free-standing Hf<sub>0.5</sub>Zr<sub>0.5</sub>O<sub>2</sub> slab (parent phase: tetragonal P42/nmc, orientation: (112), cation layers: 8), indexed on a 3.6 × 3.6 × 5.2 Å cell, Hf and Zr in alternate planes, with 2 × (O replaced by 2 F) on each face per 37 Å² cell
functional: r2SCAN+rVV10
remark: not checked against measurements
cation layer 1 effective coordination number (layers numbered from the surface, mean of top and bottom): 5.3
cation layer 2 effective coordination number (layers numbered from the surface, mean of top and bottom): 6.5
cation layer 3 effective coordination number (layers numbered from the surface, mean of top and bottom): 6.0
cation layer 4 effective coordination number (layers numbered from the surface, mean of top and bottom): 6.2

a free-standing (100) film of 8 cation layers cut from tetragonal (P42/nmc) HfO2, indexed on a 3.6 × 3.6 × 5.2 Å cell, with 5 H2O taken up on each face per 37 Å² cell
functional: r2SCAN+rVV10
remark: not checked against measurements; it may have no barrier to the lower form; only metastable
cation layer 1 effective coordination number (layers numbered from the surface, mean of top and bottom): 6.5
cation layer 2 effective coordination number (layers numbered from the surface, mean of top and bottom): 7.0
cation layer 3 effective coordination number (layers numbered from the surface, mean of top and bottom): 7.0
cation layer 4 effective coordination number (layers numbered from the surface, mean of top and bottom): 6.8

free-standing ZrO<sub>2</sub> slab (parent phase: tetragonal P42/nmc, orientation: (100), cation layers: 8), indexed on a 3.6 × 3.6 × 5.2 Å cell, with 2 H2O taken up on each face per 37 Å² cell
functional: r2SCAN+rVV10
remark: not checked against measurements
cation layer 1 effective coordination number (layers numbered from the surface, mean of top and bottom): 6.3
cation layer 2 effective coordination number (layers numbered from the surface, mean of top and bottom): 7.0
cation layer 3 effective coordination number (layers numbered from the surface, mean of top and bottom): 6.5
cation layer 4 effective coordination number (layers numbered from the surface, mean of top and bottom): 6.7